Relaxed structures from a DFT study of P on Si's site next to Sc on Si's site in SiC (P63mc); 4H polytype

They can include metastable forms, forms that only their symmetry keeps from distorting, and reference structures, such as a clean host or a free molecule. Many lattices were held, and may come from another functional. Learned potentials proposed many of the starting structures, and made any amorphous part.

A supercell with the defect (48 C, 1 P, 1 Sc and 46 Si atoms, charge +1, net moment 1 μB), relaxed in r2SCAN:
96
Lattice="9.2337 5.3311 0 -9.2337 5.3311 0 0 5.3311 10.0772" pbc="T T T"
Si 0.041 0.035 0.01
Si 1.544 2.662 0.008
Si -6.162 5.328 0.014
Si -3.066 5.331 0.01
Si 0.002 5.351 0.019
Si 3.047 5.354 0.001
Si -4.676 7.94 0.021
Si -1.496 7.947 0.022
Si 1.539 8.008 0.001
Si 4.597 7.997 0.006
C -1.533 2.673 1.825
C 1.542 2.669 1.89
C -6.154 5.333 1.899
C -3.078 5.333 1.891
C 0.001 5.336 1.899
C 3.074 5.333 1.891
C -4.622 7.993 1.898
C -1.537 7.995 1.899
C 1.537 8.001 1.888
C 4.616 8.001 1.892
C 0.003 10.664 1.891
C 6.157 5.324 2.002
Si 0.015 1.771 2.511
Si -4.616 4.444 2.529
Si 1.543 4.446 2.526
Si -1.538 4.46 2.519
Si 4.619 4.451 2.534
Si -6.158 7.107 2.534
Si -3.079 7.107 2.529
Si 0.007 7.112 2.531
Si 3.076 7.108 2.519
Si 6.145 7.089 2.512
Si -1.543 9.782 2.535
Si 1.541 9.773 2.526
C -1.538 4.44 4.413
C 1.539 4.44 4.415
C -6.156 7.108 4.421
C -3.076 7.106 4.428
C 0.004 7.107 4.417
C 3.075 7.107 4.41
C 6.164 7.124 4.41
C -4.627 9.77 4.426
C -1.524 9.77 4.425
C 1.541 9.771 4.414
C 4.621 9.779 4.425
C 0.001 12.44 4.4
Si 0.006 5.331 5.033
Si 3.076 5.33 5.038
Si -7.694 7.999 5.038
Si -4.619 8.003 5.041
Si -1.533 8.003 5.028
Si 1.54 7.998 5.039
Si 4.613 7.996 5.021
Si 7.702 7.995 5.024
Si -3.075 10.664 5.021
Si 0.005 10.66 5.035
Si 3.074 10.662 5.036
Si -3.075 5.329 5.057
C 0.008 5.333 6.921
C -4.612 8.007 6.924
C -1.537 8.011 6.907
C 1.534 7.998 6.934
C 4.596 7.981 6.905
C -6.16 10.662 6.923
C -3.076 10.663 6.925
C 0.004 10.663 6.926
C 3.067 10.659 6.916
C -1.519 13.315 6.905
C 1.539 13.329 6.93
C 6.163 10.659 6.999
Si -1.494 6.262 7.546
Si 6.155 8.822 7.496
Si -3.069 8.884 7.538
Si -0.004 8.892 7.543
Si 3.072 8.889 7.549
Si -4.622 11.539 7.545
Si -1.534 11.543 7.547
Si 0.002 14.222 7.549
Si 1.547 6.222 7.558
Si -6.156 8.892 7.556
Si 1.535 11.554 7.558
Si 4.571 11.574 7.56
C 6.144 8.529 9.342
C -1.356 6.409 9.41
C 3.066 8.893 9.449
C -4.62 11.505 9.444
C -1.529 11.521 9.448
C 4.447 11.647 9.394
C -0.018 14.246 9.449
C 1.571 6.23 9.455
C -6.156 8.912 9.453
C -3.019 8.859 9.468
C -0.03 8.902 9.476
C 1.504 11.559 9.454
Sc 6.164 10.586 9.942
P -1.503 8.024 10.067

A supercell with the defect (48 C, 1 P, 1 Sc and 46 Si atoms, charge +1, net moment 1 μB), relaxed in HSE06:
96
Lattice="9.2337 5.3311 0 -9.2337 5.3311 0 0 5.3311 10.0772" pbc="T T T"
Si 0.043 0.038 0.009
Si 1.542 2.663 0.008
Si -6.16 5.328 0.013
Si -3.066 5.33 0.009
Si 0.001 5.35 0.019
Si 3.045 5.356 0.001
Si -4.685 7.935 0.025
Si -1.486 7.945 0.027
Si 1.54 8.009 0
Si 4.596 7.997 0.005
C -1.533 2.673 1.823
C 1.542 2.669 1.89
C -6.154 5.333 1.899
C -3.078 5.333 1.891
C 0.001 5.336 1.899
C 3.073 5.333 1.891
C -4.622 7.994 1.9
C -1.536 7.995 1.901
C 1.538 8.001 1.888
C 4.616 8.001 1.892
C 0.004 10.665 1.891
C 6.157 5.323 2
Si 0.015 1.772 2.511
Si -4.616 4.444 2.529
Si 1.543 4.446 2.526
Si -1.538 4.459 2.519
Si 4.618 4.451 2.536
Si -6.159 7.106 2.535
Si -3.079 7.107 2.53
Si 0.008 7.112 2.532
Si 3.076 7.108 2.518
Si 6.146 7.089 2.511
Si -1.541 9.783 2.537
Si 1.542 9.773 2.525
C -1.538 4.439 4.413
C 1.539 4.44 4.415
C -6.156 7.108 4.422
C -3.076 7.105 4.428
C 0.004 7.107 4.418
C 3.075 7.106 4.41
C 6.165 7.124 4.41
C -4.627 9.77 4.427
C -1.523 9.77 4.425
C 1.541 9.771 4.414
C 4.621 9.779 4.426
C 0.001 12.44 4.4
Si 0.006 5.331 5.033
Si 3.076 5.33 5.038
Si -7.694 7.999 5.038
Si -4.619 8.003 5.042
Si -1.533 8.003 5.029
Si 1.54 7.998 5.039
Si 4.612 7.995 5.019
Si 7.703 7.994 5.023
Si -3.075 10.664 5.02
Si 0.005 10.66 5.035
Si 3.074 10.662 5.036
Si -3.075 5.33 5.057
C 0.008 5.333 6.921
C -4.612 8.008 6.925
C -1.536 8.012 6.908
C 1.534 7.998 6.934
C 4.596 7.982 6.904
C -6.16 10.662 6.923
C -3.076 10.663 6.925
C 0.004 10.664 6.927
C 3.067 10.659 6.916
C -1.518 13.315 6.905
C 1.539 13.329 6.93
C 6.163 10.66 7
Si -1.493 6.263 7.546
Si 6.154 8.824 7.483
Si -3.069 8.885 7.539
Si -0.004 8.893 7.544
Si 3.072 8.89 7.548
Si -4.623 11.539 7.543
Si -1.534 11.543 7.546
Si 0.002 14.223 7.548
Si 1.547 6.222 7.558
Si -6.156 8.892 7.556
Si 1.535 11.555 7.558
Si 4.57 11.575 7.559
C 6.144 8.515 9.338
C -1.359 6.407 9.412
C 3.065 8.895 9.449
C -4.619 11.507 9.444
C -1.531 11.524 9.447
C 4.45 11.644 9.395
C -0.017 14.248 9.45
C 1.573 6.231 9.455
C -6.157 8.912 9.453
C -3.017 8.858 9.469
C -0.033 8.902 9.476
C 1.503 11.56 9.454
Sc 6.164 10.583 9.941
P -1.502 8.024 10.066

A supercell with the defect (48 C, 1 P, 1 Sc and 46 Si atoms, charge +1, net moment 1 μB), relaxed in PBEsol:
96
Lattice="9.2337 5.3311 0 -9.2337 5.3311 0 0 5.3311 10.0772" pbc="T T T"
Si 0.038 0.031 0.01
Si 1.542 2.661 0.007
Si -6.162 5.328 0.016
Si -3.067 5.334 0.008
Si 0 5.35 0.019
Si 3.047 5.35 0.001
Si -4.662 7.947 0.013
Si -1.516 7.953 0.013
Si 1.536 8.008 0
Si 4.601 8 0.007
C -1.534 2.673 1.822
C 1.541 2.668 1.889
C -6.156 5.332 1.9
C -3.079 5.333 1.891
C 0.001 5.335 1.9
C 3.074 5.332 1.89
C -4.623 7.992 1.897
C -1.538 7.993 1.898
C 1.537 8 1.887
C 4.616 8.002 1.893
C 0.002 10.663 1.891
C 6.157 5.325 2.001
Si 0.012 1.772 2.511
Si -4.616 4.445 2.529
Si 1.542 4.445 2.525
Si 4.618 4.448 2.531
Si -1.54 4.459 2.519
Si -6.158 7.106 2.532
Si -3.081 7.108 2.528
Si 0.004 7.112 2.528
Si 3.075 7.107 2.518
Si 6.146 7.092 2.512
Si -1.544 9.779 2.533
Si 1.539 9.772 2.526
C -1.538 4.438 4.411
C 1.54 4.439 4.413
C -6.155 7.107 4.42
C -3.076 7.105 4.426
C 0.004 7.106 4.417
C 3.075 7.106 4.41
C 6.165 7.125 4.411
C -4.627 9.769 4.425
C -1.523 9.77 4.424
C 1.541 9.77 4.413
C 4.622 9.779 4.424
C 0.001 12.439 4.4
Si 0.007 5.329 5.032
Si 3.078 5.33 5.038
Si -7.692 7.998 5.038
Si -4.617 8.001 5.04
Si -1.532 8.001 5.028
Si 1.54 7.996 5.04
Si 4.615 7.997 5.023
Si 7.703 7.995 5.029
Si -3.074 10.664 5.02
Si 0.005 10.659 5.037
Si 3.074 10.66 5.035
Si -3.073 5.328 5.06
C 0.008 5.331 6.919
C -4.611 8.007 6.924
C -1.537 8.012 6.907
C 1.533 7.997 6.934
C 4.595 7.982 6.905
C -6.16 10.661 6.922
C -3.077 10.664 6.924
C 0.004 10.664 6.927
C 3.068 10.657 6.914
C -1.518 13.316 6.907
C 1.541 13.328 6.929
C 6.164 10.659 6.993
Si -1.495 6.259 7.544
Si 6.155 8.82 7.519
Si -3.069 8.885 7.541
Si -0.004 8.891 7.547
Si -4.621 11.54 7.55
Si 1.546 6.22 7.559
Si -6.153 8.889 7.558
Si 3.073 8.887 7.55
Si -1.534 11.544 7.553
Si 1.537 11.552 7.559
Si 4.574 11.569 7.556
Si 0.003 14.22 7.551
C -1.35 6.414 9.406
C 6.141 8.568 9.354
C 3.064 8.89 9.448
C -4.625 11.503 9.445
C -1.526 11.519 9.449
C 4.444 11.649 9.391
C -0.018 14.242 9.449
C 1.571 6.228 9.454
C -6.155 8.908 9.452
C -3.016 8.859 9.469
C -0.03 8.9 9.476
C 1.505 11.558 9.453
Sc 6.166 10.6 9.947
P -1.503 8.028 10.068

A supercell with the defect (48 C, 1 P, 1 Sc and 46 Si atoms, charge +1, net moment 1 μB), relaxed in RPBE:
96
Lattice="9.2337 5.3311 0 -9.2337 5.3311 0 0 5.3311 10.0772" pbc="T T T"
Si 0.04 0.031 0.01
Si 1.544 2.662 0.007
Si -6.162 5.328 0.016
Si -3.067 5.333 0.008
Si 0.001 5.351 0.02
Si 3.046 5.351 0.001
Si -4.666 7.944 0.014
Si -1.51 7.95 0.015
Si 1.536 8.008 0
Si 4.599 8.001 0.007
C -1.534 2.673 1.827
C 1.541 2.668 1.889
C -6.156 5.332 1.9
C -3.079 5.333 1.891
C 0.001 5.335 1.9
C 3.074 5.332 1.89
C -4.622 7.993 1.897
C -1.538 7.994 1.898
C 1.537 8.001 1.887
C 4.616 8.002 1.893
C 0.001 10.663 1.891
C 6.157 5.326 2.007
Si 0.013 1.772 2.511
Si -4.616 4.445 2.53
Si 1.543 4.445 2.526
Si 4.618 4.449 2.534
Si -1.539 4.46 2.52
Si -6.158 7.107 2.532
Si -3.08 7.108 2.528
Si 0.005 7.113 2.529
Si 3.075 7.108 2.518
Si 6.146 7.092 2.515
Si -1.544 9.779 2.535
Si 1.54 9.772 2.526
C -1.538 4.439 4.412
C 1.54 4.44 4.413
C -6.156 7.107 4.42
C -3.076 7.105 4.426
C 0.004 7.106 4.417
C 3.075 7.106 4.41
C 6.165 7.125 4.412
C -4.627 9.769 4.426
C -1.523 9.77 4.425
C 1.541 9.77 4.413
C 4.622 9.779 4.424
C 0.001 12.44 4.4
Si 0.007 5.33 5.031
Si 3.077 5.33 5.038
Si -7.693 7.998 5.038
Si -4.618 8.002 5.04
Si -1.533 8.001 5.027
Si 1.54 7.997 5.039
Si 4.614 7.997 5.022
Si 7.703 7.995 5.028
Si -3.075 10.664 5.019
Si 0.006 10.66 5.037
Si 3.074 10.661 5.034
Si -3.074 5.328 5.06
C 0.008 5.331 6.919
C -4.611 8.008 6.923
C -1.537 8.012 6.907
C 1.533 7.997 6.934
C 4.594 7.981 6.905
C -6.161 10.661 6.922
C -3.077 10.664 6.924
C 0.005 10.664 6.927
C 3.067 10.657 6.913
C -1.517 13.316 6.906
C 1.541 13.328 6.929
C 6.163 10.658 6.994
Si -1.494 6.259 7.543
Si 6.155 8.819 7.512
Si -3.069 8.885 7.54
Si -0.004 8.891 7.545
Si 3.072 8.888 7.55
Si -4.621 11.54 7.548
Si 1.546 6.221 7.559
Si -6.154 8.889 7.557
Si -1.534 11.544 7.551
Si 1.537 11.553 7.558
Si 4.573 11.57 7.556
Si 0.003 14.22 7.55
C 6.142 8.554 9.349
C -1.351 6.41 9.406
C 3.065 8.891 9.448
C -4.624 11.502 9.444
C -1.526 11.518 9.448
C 4.443 11.65 9.391
C -0.018 14.243 9.449
C 1.572 6.229 9.453
C -6.156 8.91 9.452
C -3.02 8.86 9.468
C -0.027 8.902 9.475
C 1.504 11.559 9.453
Sc 6.165 10.594 9.95
P -1.503 8.027 10.068
